Calculated properties

Li₄P₂Sr (10-11) surface [R-3m] by r²SCAN -> surface energy 0.6 J/m2
Rb2Mg(H2P2O7)2·2H2O [P-1] by r2SCAN+rVV10 -> shear modulus 15 GPa, Young's modulus 36 GPa